First-principles data

Calculations on a Sb dopant on a Se site (site 7 of 7) in Nb2W2SSe7 in Pm, monoclinic (14.3% Sb substitution) with PBE+D3(BJ) yield a density of states within about 0.4 eV of the Fermi level of 0.356 states/eV per atom.
With PBE+U, we obtain for α-Sn in Fd-3m, cubic a density of states within about 0.4 eV of the Fermi level of 0.100 states/eV per atom.
With PBEsol, we obtain for HfTi5N6 in P-1, triclinic a density of states within about 0.4 eV of the Fermi level of 0.403 states/eV per atom.
With optB88-vdW, we obtain for Ta2W2Se5Te3 in P3m1, trigonal (remark: doubtful) a density of states within about 0.4 eV of the Fermi level of 0.422 states/eV per atom.
Calculations on Li4Pt3Pd3B2 in P21 with PBEsol yield a density of states within about 0.4 eV of the Fermi level of 0.320 states/eV per atom.
Calculations on CeLaH4 in R-3m, rhombohedral with PBE (remark: doubtful) yield a density of states within about 0.4 eV of the Fermi level of 1.148 states/eV per atom and a spin polarisation near the Fermi level of 61.17 %.
Calculations on a neutral Hf vacancy (next to 1 C and 5 N) in Hf4CN3 in Cmmm (32-atom cell) with r2SCAN yield a density of states within about 0.4 eV of the Fermi level of 0.205 states/eV per atom.
With RPBE, we obtain for a neutral As-on-Ga antisite defect (site 1 of 2) in Ga3AlN2As2 in Cmm2, orthorhombic (simulation box of 32 atoms) a density of states within about 0.4 eV of the Fermi level of 0.080 states/eV per atom.
Calculations on ordered W0.75Mo0.25Si2 in P2/m, monoclinic with PBE yield a density of states within about 0.4 eV of the Fermi level of 0.122 states/eV per atom.
Calculations on a Sn dopant on an Al site in InAlTe3 in R-3, rhombohedral (1 in every 6 substituted) with rev-vdW-DF2 yield a density of states within about 0.4 eV of the Fermi level of 0.160 states/eV per atom.
Calculations on a Zr dopant on a Ti site in TiAlO3 in R-3, rhombohedral (1 in every 8 substituted) with PBE yield a density of states within about 0.4 eV of the Fermi level of 0.240 states/eV per atom, a spin polarisation near the Fermi level of 75.39 %, a net spin moment of the cell of 8 μB and a largest spin moment on one atom of 0.775 μB.
With PBEsol, we obtain for NbMoN2 in P-6m2, hexagonal a density of states within about 0.4 eV of the Fermi level of 0.410 states/eV per atom.
Calculations on a neutral vacancy on the C sublattice (site 1 of 2) in Ge2SiC in Cm, monoclinic (simulation box of 32 atoms) with optB86b-vdW yield a density of states within about 0.4 eV of the Fermi level of 0.189 states/eV per atom.
Calculations on ilmenite-type AgBiO3 with r2SCAN yield a density of states within about 0.4 eV of the Fermi level of 0.650 states/eV per atom.
Calculations on a Pt dopant on a Co site in NiCo2S4 in I4_1/amd, tetragonal (1 in every 8 substituted) with PBEsol yield a density of states within about 0.4 eV of the Fermi level of 0.510 states/eV per atom.
Calculations on V substituting for Mo (site 1 of 3) in Mo5B6 in Cmmm (20% V) with WC yield a density of states within about 0.4 eV of the Fermi level of 0.420 states/eV per atom.
With PW91, we obtain for NbMoS4 in P-6m2 a density of states within about 0.4 eV of the Fermi level of 0.363 states/eV per atom.
Calculations on a Br dopant on a S site (site 2 of 2) in ordered CdS0.75Se0.25 in R-3m, rhombohedral (1 in every 12 substituted) with r2SCAN yield a density of states within about 0.4 eV of the Fermi level of 0.058 states/eV per atom.
With LDA, we obtain for a neutral vacancy on the Ta sublattice (site 2 of 3) in TiTa3Al2C2 in P3m1, trigonal (simulation box of 32 atoms) a density of states within about 0.4 eV of the Fermi level of 0.360 states/eV per atom.
With PBEsol, we obtain for Ni4TiSi3 in R3 a density of states within about 0.4 eV of the Fermi level of 0.592 states/eV per atom.
Calculations on Ta2Nb2MoWP6 in Amm2, orthorhombic with r2SCAN yield a density of states within about 0.4 eV of the Fermi level of 0.333 states/eV per atom and an energy of mixing from TaNbMoP3 and TaNbWP3 in the Amm2 structure of -0.466 meV/atom.
With LDA, we obtain for a Cd dopant on a Li site in LiZrSiP in P4/nmm, tetragonal (1 in every 8 substituted) a density of states within about 0.4 eV of the Fermi level of 0.226 states/eV per atom.
With r2SCAN+rVV10, we obtain for a neutral As vacancy in CrZn3As2Cl2 in Cmm2 (32-atom cell) a density of states within about 0.4 eV of the Fermi level of 0.182 states/eV per atom, a spin polarisation near the Fermi level of 82.08 %, a net spin moment of the cell of 15 μB and a largest spin moment on one atom of 3.498 μB.
With PBE, we obtain for an Al dopant on a Si site (site 5 of 5) in ordered TiGe0.25Si1.75 in C2, monoclinic (7.14% Al substitution) a density of states within about 0.4 eV of the Fermi level of 0.406 states/eV per atom.
Calculations on HfZr2Ti3NiAl2 in Amm2, orthorhombic with PBEsol yield a density of states within about 0.4 eV of the Fermi level of 1.070 states/eV per atom and an energy of mixing from Hf3Ti3NiAl2 and Zr3Ti3NiAl2 in the Amm2 structure of 6.454 meV/atom.
Calculations on Li3Cd in Fm-3m, cubic with PBEsol yield a density of states within about 0.4 eV of the Fermi level of 0.425 states/eV per atom.
With LDA, we obtain for Si substituting for As (5-fold site) in HfZrAs3Se in Cmm2 (under +3% of biaxial strain in the (110) plane (on the ordered crystal's own axes), 1 in 12) a density of states within about 0.4 eV of the Fermi level of 0.257 states/eV per atom.
Calculations on a neutral In-on-As antisite defect in Ni6InAs in P4/mmm, tetragonal (simulation box of 32 atoms) with WC yield a density of states within about 0.4 eV of the Fermi level of 0.814 states/eV per atom and a largest spin moment on one atom of 0.002 μB.
Calculations on SnGe7 in R3m with GFN1-xTB (tight binding) yield a density of states within about 0.4 eV of the Fermi level of 0.088 states/eV per atom.
With PBEsol+D3(BJ), we obtain for NaAlSi in P4/nmm, tetragonal (with +0.75% equibiaxial strain applied parallel to (001)) a density of states within about 0.4 eV of the Fermi level of 0.152 states/eV per atom.
Calculations on an As dopant on a Te site in Sn2S2SeTe in P3m1, trigonal (1 in every 4 substituted) with LDA yield a density of states within about 0.4 eV of the Fermi level of 0.257 states/eV per atom.
With PBEsol, we obtain for PtNiSi2 in Pmn2_1, orthorhombic a density of states within about 0.4 eV of the Fermi level of 0.295 states/eV per atom.